Simulation summary

hexagonal cadmium selenide by PBE+D3(BJ) (remark: without LO-TO splitting) → top zone-centre optical mode 186 cm^-1
tetragonal HgNi₂Si (P4/mmm), pressurized to 8 GPa by DFT (PBE) (remark: without LO-TO splitting) → top zone-centre optical mode 335 cm^-1
SiGe (Cm) by PET-OMat-S (machine-learned potential) → atomic volume 22 A^3/atom
monoclinic CdSeTe₂Zn₂ (Cm), cell parameters taken from CdZn₂STe₂ by HSE06 hybrid DFT → calculated smallest direct gap 1.810 eV